YTaGe (P4/nmm) was studied in PET-OMat-S (machine-learned potential), where its E_f equals -0.61 eV per atom. Within r2SCAN meta-GGA, B6NP5 (Pmm2, #25) is found to have an E_f of -0.40 eV per atom. Within HSE06 hybrid DFT, Ca2Pd3Ga (R-3m, #166) is found to have an E_f of -0.90 eV per atom. Within optB88-vdW, WVGe2Si2 (Cm, #8) (remark: doubtful: it includes the strain energy of another functional's geometry) is found to have an E_f of -0.07 eV per atom. Within PBEsol+D3(BJ), AlN (P63/mmc, #194) (remark: doubtful: it includes the strain energy of another functional's geometry) is found to have an E_f of -1.34 eV per atom. Experiment gives AlN (P63mc) a formation enthalpy of -318 kJ/mol (298.15 K). Ba2MgCu (R3m) was studied in DFT-LDA (remark: doubtful: it includes the strain energy of another functional's geometry), where its E_f equals 0.07 eV per atom. Within revTPSS, AlB3P2As2 (P3m1) (remark: doubtful: it includes the strain energy of another functional's geometry) is found to have an E_f of -0.04 eV per atom. Within r2SCAN+SOC, Sr4As2BrI (R-3m, #166) is found to have an E_f of -1.83 eV per atom. Zr6Ga2P (P-62m, #189) was studied in r2SCAN meta-GGA, where its E_f equals -0.79 eV per atom. Within PET-OMat-S (machine-learned potential), AgCu2Ti (I-4m2, #119) is found to have an E_f of 0.04 eV per atom. Zr3SnO (Pm-3m, #221) was studied in r2SCAN meta-GGA, where its E_f equals -1.28 eV per atom. Within BLYP, WTiSi2C4 (P3m1, #156) is found to have an E_f of -0.08 eV per atom.